First-principles data

According to HSE06, O interstitial near the amorphous SiO₂/amorphous InGaZnO₄ interface (4.7 Å into the amorphous InGaZnO4 from interface 1, bonded to 1 In + 1 O + 1 Zn at charge +2, bonded to 1 Ga + 1 In + 1 Zn at charge -2, Fermi level at the VBM of amorphous InGaZnO4, against O2 molecules) (remark: one site in one model; not converged with the cell's size; its depth differs with its charge; not checked against measurements) has a formation energy (q = +1) of -0.21 eV.

At the optB88-vdW//rev-vdW-DF2 level, CH₂OH/Rh(211) (methylcyclopentadienyl precoverage 1.7 nm⁻²) (A = 1.78 nm²) (remark: the same calculation in rev-vdW-DF2 missed its lab check on clean surfaces; the layer has a lower arrangement that the search missed) shows a formation energy relative to CH₄(g), H₂O(g) and H₂(g) of 0.60 eV.

According to RPBE//rev-vdW-DF2, atomic O adsorbed on Mo(110) precovered with 6.2 I per nm² (1.12 nm² cell) (remark: the same calculation in rev-vdW-DF2 missed its lab check on clean surfaces) has a formation energy referenced to gas-phase H₂O and H₂ of -0.92 eV and a change in adsorption energy relative to the clean surface (positive = weaker binding) of 0.49 eV.

According to HISS, N on Si's site near the interface of SiO2 on the polar faces of 4H-SiC (0.6 Å into the 4H-SiC from interface 2, the C face, (000-1), of 4H-SiC against SiO2, at a site bonded to 4 C, Fermi level at the VBM of 4H-SiC, against N2 molecules and Si) (remark: one site in one model; includes a wider rearrangement of the stack; its depth differs with its charge; not checked against measurements) has a formation energy (q = +2) of 1.21 eV.

According to rev-vdW-DF2, CH₃C(CH)NCCHN adsorbed on the Co/Si-terminated CoSi₂(110) surface (remark: this method missed its lab check) has a formation energy relative to CH₄(g), NH₃(g) and H₂(g) of 5.64 eV.

According to optB88-vdW//rev-vdW-DF2, HCO* on PhEt-covered Ru(10-15) (1.8 PhEt nm⁻²) (1.69 nm² cell, PhEt: ethylbenzene) (remark: the same calculation in rev-vdW-DF2 missed its lab check on clean surfaces) has a formation energy relative to CH₄(g), H₂O(g) and H₂(g) of 0.76 eV.

According to HSE06, O interstitial in amorphous InGaZnO₄ (cooling rate 3 K/ps) (at a site where it rests at charge 0 as a peroxide ion, with O bonded to Ga at 2.01 Å, In at 2.19 Å, In at 2.30 Å, and O bonded to Zn at 1.96 Å, In at 2.42 Å, Fermi level at the conduction band minimum, against ½O2) (remark: a learned potential made the glass; not checked against measurements, and a related check on crystals missed; one site in one model) has a defect formation energy, q = 0 of 1.16 eV and a defect formation energy, q = -2 of -0.62 eV.

According to rev-vdW-DF2, CH₃CHI/Ir(111) (methylcyclopentadienyl precoverage 1.9 nm⁻²) (A = 1.61 nm²) (remark: this method missed its lab check on clean surfaces) has a formation energy relative to CH₄(g), HI(g) and H₂(g) of 0.55 eV.

At the rev-vdW-DF2 level, SiH₃SiH₂SiH₂* on (CH₃)₃CN-precovered Si-terminated t-MoSi₂(112) (2.4 (CH₃)₃CN per nm²) (A = 1.65 nm²) (remark: this method missed its lab check on clean surfaces) shows a formation energy referenced to gas-phase SiH₄ and H₂ of -0.44 eV.

According to rev-vdW-DF2, atomic H adsorbed on Al/Cu-terminated θ-CuAl2(101) (remark: this method missed its lab check) has an E_f [reference species: H₂(g)] of -0.25 eV.